First-principles data

PW6B95-D3(BJ)//ωB97X-D3(BJ) run on gas-phase ligand exchange between VCl₄ and SiH₂I₂ to form VCl₃I and SiH₂ClI (remark: not checked against measurements) finished: activation enthalpy at 298 K (from separated reactants, doublet path) = 78.3 kJ/mol
CCSD(T)//ωB97X-D3(BJ) run on RuOF₄ + H₂O₂ → RuO(OOH)F₃ + HF (gas-phase protonolysis) (remark: the same calculation in ωB97M-V missed its lab check on activation energies; its basis overbinds saddles with such heavy atoms, so the barrier is probably too low) finished: activation enthalpy at 298 K (from separated reactants, singlet path) = -8.9 kJ/mol